- Hf<sub>5</sub>VC<sub>6</sub> in C2/m: LDA electronic density of states near the Fermi level (within about 0.4 eV) 0.283 states/eV per atom
- In<sub>5</sub>GaN<sub>3</sub>As<sub>3</sub> in P3m1, at 20 GPa: SCAN calculated band gap 0.0 eV
- RbBrCl<sub>2</sub> in R-3m, -1% biaxial strain in the (0001) plane: GW (G0W0@PBE) calculated direct band gap 5.253 eV
- lithiotantite (LiTa<sub>3</sub>O<sub>8</sub>): GGA-PBEsol (remark: doubtful: two programs disagree under PBEsol) electron effective mass 1.68 mₑ
- Rh in Fm-3m, -1% uniaxial strain along [110]: r²SCAN electronic density of states near the Fermi level (within about 0.2 eV) 1.255 states/eV per atom, average electron speed at the Fermi level 6.335 10⁵ m/s, E<sub>strained</sub> − E<sub>unstrained</sub> 1.991 meV per atom, σ (uniaxial, tension positive) -4.707 GPa
- UPt<sub>4</sub>B in P6/mmm, +1% biaxial strain in the (11-20) plane: PET-OMat-S (machine-learned potential) atomic volume 17 Å^3/atom
- stannite Cu<sub>2</sub>CdSnTe<sub>4</sub>, -2.4% biaxial strain in the (110) plane: BEEF-vdW E<sub>strained</sub> − E<sub>unstrained</sub> 8.297 meV per atom, mean in-plane stress σ<sub>∥</sub> (positive = tensile) -1.742 GPa
- SrPbW<sub>2</sub>S<sub>8</sub> in I-4: HSE E<sub>f</sub> -0.7 eV per atom
- LiAgCrO4 in I-4, +3.6% uniaxial strain along [001], other dimensions held: WC E<sub>strained</sub> − E<sub>unstrained</sub> 2.978 meV per atom, σ (uniaxial, tension positive) 2.154 GPa
- Hf<sub>2</sub>TaC<sub>2</sub>N in Imm2: r2SCAN+SOC E<sub>f</sub> -1.3 eV per atom
- TaRuPt4 in F-43m: SevenNet-0 (machine-learned potential) frequency of the lowest Γ-point optical mode (negative values denote imaginary frequencies) -108.9 1/cm
- CH<sub>7</sub>P<sub>7</sub>O<sub>4</sub> in Pc, at 1.5 GPa: HSEsol (remark: doubtful) electron effective mass 2.20 mₑ
- Sc<sub>3</sub>InGaN<sub>5</sub> in Imm2: mBJ calculated direct band gap 2.068 eV
- Y<sub>2</sub>O<sub>2</sub>Te in I4/mmm, +2% biaxial strain in the (110) plane: EV93 one-third of the trace of the high-frequency dielectric tensor 6.928, n<sub>avg</sub> (long-wavelength limit, mean over directions) 2.632
- Ga<sub>3</sub>AlBSb<sub>5</sub> in R3m: MS2 electronic density of states near the Fermi level (within about 0.2 eV) 0.031 states/eV per atom
- KScRu<sub>2</sub>O<sub>6</sub> in P4/mmm, at 12 GPa: vdW-DF-cx electronic density of states near the Fermi level (within about 0.2 eV) 0.603 states/eV per atom